First-principles data

Calculations on the KAg3Au2(21-31) surface [P6/mmm] with r²SCAN yield a surface energy per unit area of 0.74 J m-2. Calculations on the ThSi2-type barium digermanide(213) surface with r²SCAN yield a surface energy per unit area of 0.55 J m-2. Calculations on the ZrPt3(10-12) surface [P6_3/mmc] with r²SCAN+rVV10 yield a surface energy per unit area of 2.51 J m-2. With r²SCAN, we obtain for the ordered ZnTe0.5S0.5(103) surface [I-42d] a surface energy per unit area of 0.51 J m-2. With r²SCAN, we obtain for the Y2TaReB8(010) surface [Pmc2_1] a surface energy per unit area of 2.78 J m-2. Calculations on the TiNbRu2(221) surface [Fm-3m] with PBEsol yield a surface energy per unit area of 2.62 J m-2. Calculations on the CsKAl2O4(011) surface [Pbca] with r²SCAN+rVV10 yield a surface energy per unit area of 1.21 J m-2. Calculations on a (301)-oriented surface of (C2H6)(CH4)(HCl)2(PBrF2) [P-1] with r²SCAN+rVV10 (remark: perhaps lowered by a distortion) yield a surface energy per unit area of 0.07 J m-2. With r²SCAN+rVV10, we obtain for the thionyl difluoride(011) surface [P2_1/c] (remark: perhaps lowered by a distortion) a surface energy per unit area of 0.18 J m-2. With r²SCAN+rVV10, we obtain for the (100) surface of Mg2Pd2GeTe [P-4m2] a surface energy per unit area of 0.99 J m-2. Calculations on the ScZrN2(10-14) surface [R-3m] with r²SCAN yield a surface energy per unit area of 1.48 J m-2. With r²SCAN, we obtain for the Ti2NbCdB4(0001) surface [P3m1] a surface energy per unit area of 1.45 J m-2. Calculations on the (010) surface of Na4ZnO3 [Cc] with r²SCAN (remark: perhaps lowered by a distortion) yield a surface energy per unit area of 0.73 J m-2. With r²SCAN, we obtain for the MgAgAs-type LuNiSb(100) surface (without spin polarization) (remark: may be polar) a surface energy per unit area of 1.46 J m-2. Calculations on the (110) surface of NiSc6N4 [I4/mmm] (no spin) with r²SCAN yield a surface energy per unit area of 1.30 J m-2. With r²SCAN+rVV10, we obtain for the B2 indium(II) telluride(210) surface (remark: perhaps lowered by a distortion) a surface energy per unit area of 0.14 J m-2. With r²SCAN+rVV10, we obtain for the RbCu3Se2(10-10) surface [R-3m] (remark: perhaps lowered by a distortion) a surface energy per unit area of 0.24 J m-2. Calculations on the Ti3W(111) surface [Fm-3m] with r²SCAN yield a surface energy per unit area of 2.24 J m-2. Calculations on the Ni2Al3Ge(111) surface [Pn-3m] (without spin polarization) with r²SCAN yield a surface energy per unit area of 1.47 J m-2. Calculations on a (11-1)-oriented surface of Ag2Ti2VO6(PO4) [C2] with r²SCAN+rVV10 yield a surface energy per unit area of 0.90 J m-2. Calculations on the (001) surface of Bi3IrO7 [Cmcm] with r²SCAN yield a surface energy per unit area of 0.68 J m-2. With r²SCAN, we obtain for the ScAu3(101) surface [I4/mmm] a surface energy per unit area of 1.25 J m-2. Calculations on the K4ZnSeS2(1-11) surface [P-1] with r²SCAN yield a surface energy per unit area of 0.24 J m-2. With PBEsol, we obtain for the BeAl3(221) surface [Pm-3m] a surface energy per unit area of 1.08 J m-2. With LDA, we obtain for the Ω-U2Mo(11-22) surface a surface energy per unit area of 2.58 J m-2. Calculations on the (201) surface of TlHg3Cd3SnAs3Se12 [P1] with r²SCAN+rVV10 yield a surface energy per unit area of 0.42 J m-2. Calculations on the SmNi2B2C(110) surface [I4/mmm] (without spin polarization) with r²SCAN yield a surface energy per unit area of 1.79 J m-2. Calculations on the GdFeNi4(20-21) surface [P6/mmm] with r²SCAN yield a surface energy per unit area of 2.12 J m-2. Calculations on the CdSb2(110) surface [I4_122] with r²SCAN+rVV10 yield a surface energy per unit area of 0.47 J m-2. With r²SCAN, we obtain for the Be7SiN6(011) surface [C222] a surface energy per unit area of 1.91 J m-2. Calculations on the PtInTaO6(110) surface [P4_2nm] with r²SCAN yield a surface energy per unit area of 1.34 J m-2. Calculations on the Be2AlF7(11-21) surface [P312] with r²SCAN yield a surface energy per unit area of 0.71 J m-2.